Calculated properties

VTe2, sheet by vdW-DF → work function 4.99 eV